- Ni(CH2CHCH2)2 adsorbate on delta-Ni2Si(100) indexed with b < a < c, Ni termination, precovered with I at 4.8 nm⁻², slab area 1.05 × 10⁻¹⁴ cm² per cell: rev-vdW-DF2 (remark: close to its periodic image, so may depend on the cell's size) net charge of the adsorbed species by Bader analysis -0.03 e, change in work function due to adsorption -0.44 eV, ω_max of the adsorbate (harmonic) 3134 cm^-1
- ZnEt2 adsorbed on Ge(111), with one Cl on each top Ge atom, undissociated, 0.80 molecules/nm²: r²SCAN+rVV10 (remark: at best metastable, as a reacted form is lower in r2SCAN+rVV10) net charge of the adsorbed species by Bader partitioning 0.01 e, change in vacuum level on adsorption 0.03 eV
- CH3CC adsorbed on Hf/N-terminated HfN(100): rev-vdW-DF2 net charge of the adsorbed species by Bader analysis -1.00 e, change in work function due to adsorption of one adsorbate per 1.03 nm² 0.34 eV, ω_max of the adsorbate (harmonic) 2971 cm^-1
- SiH2Cl2(ads) on (Co,Si)-terminated CoSi(100) with CH2CHCH2(ads) already present at 3.4 nm⁻², slab area 1.17 × 10⁻¹⁴ cm² per cell: rev-vdW-DF2 (remark: the layer rearranges into a higher form than its reference, and a lower one may exist; an adsorbed state may be short-lived; it may split as it lands) net charge of the adsorbed species by Bader analysis -0.30 e, change in work function due to adsorption 0.51 eV, ω_max of the adsorbate (harmonic) 2085 cm^-1
- CH3 adsorbed on Al/Co-terminated CoAl(110) precovered with 6.6 CO per nm², 0.91 nm² cell: rev-vdW-DF2 net charge of the adsorbed species by Bader analysis -0.56 e, change in work function due to adsorption -0.25 eV, ω_max of the adsorbate (harmonic) 2891 cm^-1
- CN adsorbed on Al-terminated NiAl(100): rev-vdW-DF2 net charge of the adsorbed species by Bader analysis -2.53 e, change in work function due to adsorption of one adsorbate per 1.0 nm² 0.11 eV, ω_max of the adsorbate (harmonic) 1136 cm^-1
- InMe3 adsorbed on hydroxylated α-Al2O3(1-102), with 4.1 terminal OH and 4.1 bridging OH per nm², coverage 0.82 per nm², intact: r²SCAN+rVV10 net charge of the adsorbed species by Bader partitioning -0.02 e, change in vacuum level on adsorption -0.26 eV
- SiCl4 adsorbed on Si-terminated NbSi2(10-12) precovered with 5.2 I per nm², 1.53 nm² cell: rev-vdW-DF2 net charge of the adsorbed species by Bader analysis -0.04 e, change in work function due to adsorption -0.07 eV, ω_max of the adsorbate (harmonic) 592 cm^-1
- SiH3Cl adsorbed on Si-terminated tetragonal MoSi2(112) precovered with 2.4 (CH3)3CN per nm², 1.65 nm² cell: rev-vdW-DF2 net charge of the adsorbed species by Bader analysis -0.01 e, change in work function due to adsorption 0.18 eV, ω_max of the adsorbate (harmonic) 2197 cm^-1
- SiH3SiH2SiH2 adsorbed on Ni/Si-terminated NiSi(111) precovered with 6.9 Cl per nm², 1.16 nm² cell: rev-vdW-DF2 net charge of the adsorbed species by Bader analysis 0.09 e, change in work function due to adsorption -0.39 eV, ω_max of the adsorbate (harmonic) 2179 cm^-1
- Ir(100) with adsorbed COOH: rev-vdW-DF2 net charge of the adsorbed species by Bader analysis -0.24 e, change in work function due to adsorption of one adsorbate per 1.19 nm² -0.07 eV, ω_max of the adsorbate (harmonic) 3558 cm^-1
- GaMe3 adsorbed on β-Si3N4(0001) with 6.0 Si-H and 6.0 NH per nm², undissociated, 0.67 molecules/nm²: r²SCAN+rVV10 net charge of the adsorbed species by Bader partitioning -0.06 e, change in vacuum level on adsorption 0.36 eV
- N2 adsorbed on Si(111), with one CH3 on each top Si atom, coverage 0.87 per nm², intact: r²SCAN+rVV10 net charge of the adsorbed species by Bader partitioning -0.01 e, change in vacuum level on adsorption -0.01 eV
- SiH3SiH2 adsorbed on Ru/Si-terminated CsCl-type RuSi(110) precovered with 2.1 tmm per nm², 0.97 nm² cell, tmm: trimethylenemethane: rev-vdW-DF2 (remark: a bond is so stretched that an adsorbate may be little more than its pieces) net charge of the adsorbed species by Bader analysis 0.31 e, change in work function due to adsorption 0.10 eV, ω_max of the adsorbate (harmonic) 2110 cm^-1
- MoCl5 on θ-TaN(0001) with a full NH layer in place of the next N layer, undissociated, 1.12 molecules/nm²: r²SCAN+rVV10 (remark: the program warned about an electronic state; an idealized termination) net charge of the adsorbed species by Bader partitioning -0.81 e, adsorbate-induced work function change 2.87 eV, size of the Hirshfeld-partitioned spin moment on the adsorbed species 1.94 μB
- N2 adsorbed on chlorinated rutile TiO2(110), with 2.6 terminal Cl and 2.6 bridging Cl per nm², coverage 0.87 per nm², intact: r²SCAN+rVV10 net charge of the adsorbed species by Bader partitioning 0.00 e, change in vacuum level on adsorption -0.12 eV